Relaxed structures from a DFT study of V on Si's site at the perfect screw dislocation in Si (Fd-3m)

They can include metastable forms and reference structures, such as a clean host or a free molecule. Learned potentials proposed many of the starting structures, and made any amorphous part.

The defect in the dipole's cell (Si575V, net moment 3 μB), relaxed in r2SCAN:
576
Lattice="20.3435 -18.8596 1.9249 19.8426 18.8596 -1.9245 0 0 15.3992" pbc="T T T"
Si 28.898 9.809 -0.939
Si 13.283 8.969 -0.699
Si 26.664 9.065 -0.717
Si 13.28 6.613 -0.629
Si 15.501 9.781 -0.561
Si 24.413 13.009 -0.569
Si 17.766 5.881 -0.461
Si 24.45 5.923 -0.514
Si 19.975 9.042 -0.493
Si 22.198 9.845 -0.528
Si 15.499 12.142 -0.54
Si 22.189 12.204 -0.485
Si 17.719 12.939 -0.456
Si 19.985 6.685 -0.445
Si 17.795 3.526 -0.317
Si 17.697 15.294 -0.334
Si 19.91 16.108 -0.302
Si 19.849 18.46 -0.06
Si 15.736 0.366 -0.027
Si 39.058 0.392 -0.005
Si 13.571 -0.452 0.05
Si 5.596 0.443 0.08
Si 28.798 0.513 0.301
Si 34.366 3.443 0.316
Si 24.641 -3.509 0.394
Si 13.504 -2.811 0.362
Si 5.485 2.787 0.357
Si 26.862 -2.704 0.532
Si 11.319 -3.703 0.647
Si 7.718 3.51 0.607
Si 11.307 -6.022 0.726
Si 7.711 5.885 0.701
Si 29.139 -6.666 0.829
Si 30.034 6.663 0.876
Si 30.023 9.023 0.934
Si 9.927 6.656 1.046
Si 9.925 9.021 0.963
Si 9.057 -6.691 1.052
Si 31.356 -5.89 1.162
Si 31.324 -3.509 1.239
V 32.392 2.1 1.224
Si 27.781 5.992 1.2
Si 12.161 9.771 1.178
Si 12.207 2.679 1.349
Si 27.775 3.67 1.284
Si 14.412 5.848 1.342
Si 25.551 9.847 1.252
Si 25.547 12.212 1.306
Si 14.363 12.961 1.349
Si 6.764 -2.665 1.381
Si 33.535 -2.72 1.436
Si 16.633 6.651 1.437
Si 23.33 6.706 1.418
Si 16.625 9.009 1.38
Si 23.322 9.064 1.38
Si 18.847 9.81 1.429
Si 4.545 -3.487 1.499
Si 14.428 3.489 1.492
Si 21.109 5.905 1.488
Si 18.837 12.166 1.464
Si 21.057 12.969 1.462
Si 10.287 -0.55 1.604
Si 18.921 2.738 1.641
Si 25.579 2.791 1.551
Si 21.134 3.548 1.623
Si 21.027 15.324 1.595
Si 33.475 -0.334 1.696
Si 23.337 -0.383 1.924
Si 2.196 0.418 1.9
Si 12.406 0.355 1.884
Si 18.99 0.387 1.907
Si 25.503 0.432 1.85
Si 35.716 0.403 1.877
Si 16.783 -0.43 1.956
Si 6.677 -0.339 2.026
Si 19.147 -16.117 2.177
Si 21.362 -15.305 2.2
Si 21.276 -3.541 2.209
Si 16.832 -2.783 2.187
Si 35.598 2.748 2.2
Si 21.345 -12.951 2.332
Si 19.085 -6.703 2.34
Si 21.303 -5.896 2.349
Si 14.62 -3.589 2.292
Si 23.487 -2.726 2.254
Si 4.359 3.575 2.283
Si 16.869 -12.229 2.381
Si 23.565 -12.148 2.406
Si 16.869 -9.869 2.43
Si 23.564 -9.791 2.439
Si 19.091 -9.061 2.383
Si 14.631 -5.944 2.424
Si 14.649 -13.058 2.478
Si 25.787 -6.628 2.51
Si 10.155 -2.773 2.515
Si 12.413 -9.091 2.633
Si 25.784 -8.983 2.574
Si 12.417 -6.743 2.638
Si 28.032 -3.492 2.575
Si 30.994 3.659 2.622
Si 28.024 -5.86 2.695
Si 8.816 2.869 2.653
Si 28.796 0.59 2.831
Si 31.112 5.962 2.801
Si 8.712 0.563 2.93
Si 28.895 9.827 2.919
Si 7.936 -5.869 3.043
Si 11.061 5.852 3.039
Si 32.503 -6.734 3.085
Si 7.947 -3.499 3.157
Si 30.24 -2.758 3.198
Si 28.85 2.897 3.192
Si 11.065 3.485 3.181
Si 13.286 6.64 3.224
Si 26.666 6.716 3.177
Si 13.277 9.004 3.153
Si 26.664 9.073 3.16
Si 24.443 5.931 3.344
Si 15.499 9.803 3.278
Si 22.196 9.838 3.318
Si 15.486 12.168 3.292
Si 24.411 12.998 3.269
Si 34.684 -3.521 3.375
Si 17.76 5.872 3.385
Si 19.981 6.679 3.401
Si 19.973 9.036 3.353
Si 22.188 12.196 3.361
Si 17.712 12.952 3.39
Si 36.914 -2.764 3.519
Si 3.395 -2.718 3.48
Si 15.569 2.7 3.475
Si 17.785 3.515 3.528
Si 24.46 3.576 3.473
Si 17.684 15.309 3.512
Si 19.901 16.113 3.548
Si 22.249 2.769 3.572
Si 26.767 -0.334 3.726
Si 3.242 -0.377 3.814
Si 36.878 -0.41 3.755
Si 15.608 0.357 3.831
Si 22.291 0.418 3.836
Si 32.47 0.432 3.785
Si 39.086 0.396 3.818
Si 19.833 18.463 3.814
Si 13.382 -0.458 3.932
Si 20.102 -0.401 3.861
Si 5.408 0.436 3.897
Si 22.491 -16.092 4.096
Si 18.002 -15.332 4.125
Si 17.951 -3.568 4.127
Si 20.162 -2.753 4.105
Si 30.38 -0.535 4.115
Si 24.634 -3.487 4.241
Si 13.491 -2.803 4.211
Si 5.473 2.795 4.207
Si 34.498 3.504 4.226
Si 18.007 -12.981 4.279
Si 24.687 -12.931 4.333
Si 20.228 -12.177 4.267
Si 20.22 -9.821 4.309
Si 22.442 -9.017 4.349
Si 15.755 -6.724 4.337
Si 22.436 -6.658 4.298
Si 17.972 -5.923 4.259
Si 13.527 -12.236 4.448
Si 15.755 -9.08 4.37
Si 24.659 -5.849 4.391
Si 26.852 -2.662 4.357
Si 32.25 2.765 4.369
Si 26.91 -12.149 4.503
Si 13.538 -9.885 4.512
Si 26.91 -9.794 4.515
Si 11.259 -3.526 4.462
Si 7.658 3.685 4.492
Si 11.266 -5.901 4.562
Si 7.67 6.004 4.566
Si 29.145 -6.681 4.682
Si 29.139 -9.041 4.758
Si 29.992 6.721 4.77
Si 9.929 9.026 4.814
Si 30.007 9.064 4.816
Si 9.05 -6.669 4.912
Si 9.923 6.668 4.89
Si 31.397 -6.011 4.998
Si 31.406 -3.688 5.06
Si 27.788 5.906 5.075
Si 12.158 9.78 5.054
Si 25.534 9.873 5.103
Si 6.774 -2.698 5.201
Si 12.219 2.65 5.228
Si 27.758 3.532 5.2
Si 14.412 5.836 5.188
Si 16.626 9.01 5.219
Si 23.315 9.067 5.233
Si 25.531 12.226 5.162
Si 14.375 12.931 5.218
Si 4.552 -3.504 5.336
Si 33.582 -2.769 5.321
Si 14.439 3.472 5.346
Si 21.101 5.909 5.339
Si 16.634 6.648 5.283
Si 23.319 6.71 5.272
Si 18.851 9.81 5.275
Si 18.841 12.169 5.306
Si 21.064 12.973 5.307
Si 25.548 2.79 5.422
Si 21.037 15.33 5.437
Si 8.692 0.531 5.451
Si 18.912 2.74 5.489
Si 21.123 3.554 5.474
Si 33.662 -0.401 5.618
Si 6.573 -0.373 5.731
Si 18.97 0.388 5.734
Si 25.68 0.444 5.67
Si 35.834 0.382 5.736
Si 16.78 -0.432 5.76
Si 23.458 -0.374 5.766
Si 2.198 0.416 5.798
Si 12.304 0.325 5.879
Si 19.149 -16.115 6.009
Si 21.367 -15.311 6.039
Si 16.825 -2.782 6.028
Si 14.615 -3.591 6.138
Si 21.286 -3.53 6.063
Si 23.501 -2.716 6.113
Si 35.664 2.717 6.081
Si 4.356 3.572 6.136
Si 21.353 -12.956 6.179
Si 16.881 -12.207 6.228
Si 19.098 -9.049 6.235
Si 19.091 -6.693 6.193
Si 21.311 -5.886 6.2
Si 14.657 -13.001 6.332
Si 23.573 -12.155 6.256
Si 16.877 -9.85 6.28
Si 23.564 -9.798 6.288
Si 14.632 -5.945 6.266
Si 25.791 -9.016 6.417
Si 12.409 -6.726 6.442
Si 25.784 -6.653 6.353
Si 28.005 -3.499 6.395
Si 8.823 2.754 6.359
Si 12.406 -9.082 6.46
Si 28.008 -5.867 6.536
Si 10.165 -2.883 6.509
Si 31.108 3.493 6.478
Si 30.364 -0.567 6.636
Si 31.132 5.863 6.595
Si 10.268 -0.577 6.783
Si 28.884 9.839 6.79
Si 7.919 -5.864 6.907
Si 30.254 -2.877 6.905
Si 11.043 5.846 6.881
Si 32.501 -6.725 6.981
Si 7.917 -3.498 7.038
Si 11.031 3.478 7.003
Si 26.648 6.737 6.997
Si 13.284 8.966 6.996
Si 26.653 9.084 6.993
Si 28.903 2.772 7.114
Si 13.281 6.611 7.068
Si 15.504 9.775 7.129
Si 15.504 12.132 7.144
Si 24.414 13.007 7.133
Si 34.702 -3.57 7.247
Si 17.767 5.884 7.238
Si 24.436 5.931 7.193
Si 19.975 9.043 7.207
Si 22.199 9.845 7.174
Si 22.188 12.204 7.216
Si 17.721 12.936 7.239
Si 3.414 -2.721 7.321
Si 15.588 2.71 7.336
Si 24.439 3.577 7.339
Si 19.988 6.686 7.258
Si 36.916 -2.776 7.385
Si 22.233 2.769 7.424
Si 17.8 3.529 7.386
Si 17.7 15.292 7.361
Si 19.912 16.106 7.394
Si 32.4 0.346 7.51
Si 22.287 0.415 7.643
Si 19.852 18.458 7.638
Si 3.373 -0.377 7.673
Si 20.081 -0.401 7.689
Si 26.662 -0.371 7.709
Si 36.872 -0.427 7.653
Si 15.738 0.367 7.674
Si 39.062 0.39 7.691
Si 13.573 -0.45 7.752
Si 5.598 0.438 7.779
Si 22.485 -16.09 7.952
Si 18.034 -15.332 7.973
Si 17.942 -3.563 7.975
Si 20.152 -2.752 7.951
Si 28.781 0.538 7.976
Si 18.012 -12.979 8.124
Si 20.231 -12.177 8.112
Si 22.435 -6.664 8.147
Si 17.965 -5.92 8.108
Si 24.641 -3.506 8.092
Si 13.505 -2.809 8.063
Si 5.485 2.783 8.055
Si 34.522 3.474 8.076
Si 24.689 -12.932 8.193
Si 20.222 -9.822 8.157
Si 15.751 -9.08 8.221
Si 22.443 -9.02 8.197
Si 15.746 -6.723 8.188
Si 24.657 -5.864 8.237
Si 26.861 -2.698 8.229
Si 32.306 2.65 8.244
Si 13.523 -12.226 8.302
Si 11.32 -3.699 8.35
Si 7.717 3.507 8.305
Si 26.904 -12.131 8.401
Si 13.523 -9.862 8.361
Si 26.906 -9.781 8.392
Si 11.307 -6.018 8.43
Si 7.709 5.881 8.4
Si 29.14 -6.675 8.526
Si 29.142 -9.038 8.609
Si 30.023 6.661 8.599
Si 9.925 6.65 8.745
Si 9.923 9.013 8.662
Si 30.027 9.022 8.652
Si 9.052 -6.669 8.77
Si 31.356 -5.908 8.86
Si 31.351 -3.535 8.941
Si 27.768 6.005 8.903
Si 12.159 9.755 8.877
Si 12.206 2.68 9.049
Si 27.762 3.688 8.996
Si 14.411 5.848 9.042
Si 25.55 9.85 8.967
Si 25.545 12.215 9.015
Si 6.765 -2.671 9.085
Si 16.633 6.652 9.137
Si 23.333 6.708 9.132
Si 16.624 9.01 9.079
Si 23.322 9.066 9.088
Si 18.847 9.81 9.129
Si 14.382 12.896 9.057
Si 4.543 -3.488 9.2
Si 33.582 -2.805 9.179
Si 14.427 3.49 9.193
Si 21.111 5.906 9.196
Si 18.836 12.165 9.164
Si 21.055 12.969 9.162
Si 10.287 -0.549 9.306
Si 25.576 2.794 9.259
Si 21.139 3.55 9.342
Si 21.026 15.324 9.296
Si 33.482 -0.463 9.441
Si 18.924 2.741 9.351
Si 25.502 0.433 9.549
Si 23.336 -0.382 9.623
Si 2.198 0.416 9.598
Si 12.406 0.356 9.585
Si 18.991 0.389 9.61
Si 35.704 0.36 9.581
Si 16.784 -0.429 9.658
Si 6.677 -0.343 9.728
Si 19.157 -16.119 9.866
Si 21.368 -15.305 9.893
Si 21.276 -3.54 9.908
Si 16.832 -2.782 9.888
Si 35.665 2.702 9.941
Si 21.346 -12.951 10.03
Si 19.087 -6.701 10.039
Si 21.305 -5.894 10.048
Si 14.62 -3.588 9.994
Si 23.486 -2.725 9.953
Si 4.358 3.572 9.981
Si 16.881 -12.22 10.076
Si 23.565 -12.15 10.105
Si 16.874 -9.861 10.128
Si 23.563 -9.793 10.138
Si 19.096 -9.057 10.082
Si 14.632 -5.944 10.125
Si 14.658 -13.024 10.173
Si 25.785 -6.634 10.208
Si 10.154 -2.772 10.218
Si 12.416 -9.093 10.338
Si 25.782 -8.988 10.273
Si 12.418 -6.744 10.34
Si 28.03 -3.506 10.266
Si 31.178 3.462 10.335
Si 28.021 -5.872 10.39
Si 8.813 2.868 10.353
Si 31.165 5.826 10.448
Si 28.797 0.558 10.491
Si 8.71 0.562 10.632
Si 28.914 9.792 10.648
Si 11.059 5.851 10.739
Si 32.506 -6.756 10.783
Si 7.938 -5.87 10.764
Si 28.929 2.857 10.828
Si 7.947 -3.499 10.868
Si 30.242 -2.792 10.881
Si 11.061 3.484 10.882
Si 13.284 6.637 10.926
Si 26.687 6.706 10.9
Si 13.276 9 10.856
Si 26.673 9.064 10.87
Si 15.502 9.787 10.989
Si 22.192 9.84 11.022
Si 15.493 12.144 11.01
Si 24.408 12.999 10.974
Si 34.722 -3.616 11.083
Si 17.758 5.874 11.088
Si 24.46 5.927 11.055
Si 19.979 6.68 11.105
Si 19.97 9.037 11.055
Si 22.186 12.197 11.064
Si 17.714 12.943 11.095
Si 36.925 -2.787 11.225
Si 3.393 -2.719 11.181
Si 15.566 2.7 11.176
Si 17.782 3.517 11.232
Si 24.5 3.573 11.201
Si 17.69 15.299 11.22
Si 22.275 2.769 11.288
Si 19.902 16.11 11.254
Si 26.771 -0.346 11.416
Si 3.24 -0.378 11.515
Si 36.881 -0.432 11.455
Si 32.503 0.342 11.477
Si 15.607 0.357 11.532
Si 22.3 0.417 11.541
Si 39.085 0.384 11.516
Si 19.83 18.461 11.517
Si 13.382 -0.459 11.633
Si 20.107 -0.399 11.563
Si 5.406 0.435 11.597
Si 22.491 -16.094 11.794
Si 18.036 -15.345 11.826
Si 17.953 -3.569 11.828
Si 20.164 -2.752 11.805
Si 30.381 -0.573 11.772
Si 24.631 -3.492 11.937
Si 13.49 -2.804 11.912
Si 5.47 2.794 11.907
Si 34.538 3.469 11.931
Si 18.006 -12.989 11.978
Si 24.684 -12.934 12.033
Si 20.226 -12.181 11.966
Si 20.219 -9.824 12.009
Si 22.441 -9.02 12.049
Si 15.755 -6.728 12.037
Si 22.434 -6.661 11.997
Si 17.973 -5.924 11.959
Si 26.85 -2.675 12.047
Si 15.758 -9.086 12.071
Si 24.656 -5.855 12.089
Si 13.544 -12.25 12.152
Si 26.908 -12.154 12.203
Si 13.541 -9.895 12.214
Si 26.906 -9.801 12.214
Si 11.258 -3.529 12.163
Si 32.339 2.635 12.169
Si 7.656 3.684 12.193
Si 11.267 -5.905 12.265
Si 7.669 6.003 12.266
Si 29.138 -6.695 12.38
Si 29.135 -9.051 12.457
Si 30.084 6.558 12.493
Si 9.927 9.026 12.515
Si 30.049 8.952 12.516
Si 9.061 -6.691 12.626
Si 9.921 6.668 12.591
Si 31.392 -6.039 12.693
Si 31.398 -3.724 12.749
Si 27.839 5.861 12.779
Si 12.157 9.778 12.758
Si 25.537 9.868 12.806
Si 6.771 -2.694 12.905
Si 12.215 2.65 12.927
Si 27.912 3.49 12.915
Si 14.41 5.835 12.89
Si 16.625 9.006 12.93
Si 23.317 9.065 12.933
Si 25.533 12.223 12.862
Si 14.374 12.921 12.933
Si 4.55 -3.502 13.039
Si 33.599 -2.872 13.001
Si 14.434 3.472 13.047
Si 21.104 5.908 13.039
Si 16.632 6.646 12.988
Si 23.324 6.708 12.974
Si 18.848 9.809 12.978
Si 18.841 12.167 13.012
Si 21.062 12.974 13.01
Si 25.649 2.781 13.132
Si 21.038 15.33 13.141
Si 8.691 0.532 13.152
Si 18.913 2.739 13.189
Si 21.128 3.552 13.175
Si 33.697 -0.535 13.253
Si 6.571 -0.37 13.433
Si 18.971 0.386 13.434
Si 25.705 0.434 13.374
Si 35.827 0.363 13.431
Si 16.781 -0.434 13.46
Si 23.473 -0.373 13.467
Si 2.195 0.416 13.5
Si 12.302 0.324 13.578
Si 19.16 -16.127 13.718
Si 21.372 -15.317 13.743
Si 16.825 -2.785 13.728
Si 14.614 -3.597 13.838
Si 21.29 -3.53 13.763
Si 23.507 -2.717 13.812
Si 35.659 2.7 13.808
Si 4.355 3.573 13.839
Si 21.348 -12.962 13.88
Si 16.88 -12.218 13.929
Si 19.097 -9.053 13.935
Si 19.092 -6.696 13.893
Si 21.311 -5.887 13.9
Si 14.663 -13.031 14.04
Si 23.568 -12.159 13.956
Si 16.877 -9.86 13.981
Si 23.56 -9.804 13.988
Si 14.631 -5.952 13.966
Si 25.786 -9.024 14.117
Si 12.408 -6.739 14.141
Si 25.775 -6.665 14.052
Si 27.983 -3.524 14.087
Si 8.822 2.755 14.06
Si 12.412 -9.098 14.16
Si 27.997 -5.884 14.233
Si 10.164 -2.883 14.208
Si 30.294 -0.629 14.271
Si 31.219 5.679 14.37
Si 10.267 -0.577 14.482
Si 31.437 3.215 14.463
Si 7.92 -5.866 14.604
Si 30.228 -2.921 14.584
Si 11.043 5.847 14.582
Si 32.497 -6.726 14.686
Si 7.917 -3.499 14.736
Si 11.03 3.479 14.704
Si 26.67 6.714 14.688
Si 32.343 0.323 14.943
Si 29.056 2.736 14.885
Si 34.701 -3.579 14.956
Si 3.413 -2.719 15.023
Si 15.584 2.708 15.033
Si 24.469 3.568 15.02
Si 36.915 -2.779 15.09
Si 22.251 2.766 15.113
Si 36.867 -0.429 15.349
Si 22.293 0.413 15.34
Si 3.371 -0.375 15.374
Si 20.084 -0.402 15.387
Si 26.673 -0.379 15.419
Si 20.154 -2.753 15.65
Si 22.484 -16.091 15.658
Si 18.03 -15.346 15.679
Si 17.943 -3.565 15.674
Si 18.005 -12.992 15.829
Si 20.224 -12.184 15.814
Si 22.433 -6.666 15.848
Si 17.965 -5.922 15.808
Si 24.688 -12.93 15.893
Si 20.218 -9.828 15.858
Si 15.752 -9.085 15.922
Si 22.439 -9.023 15.897
Si 15.746 -6.728 15.888
Si 24.656 -5.867 15.938
Si 13.532 -12.237 16.009
Si 26.904 -12.129 16.102
Si 13.527 -9.872 16.062
Si 26.907 -9.778 16.093
Si 29.143 -9.031 16.31
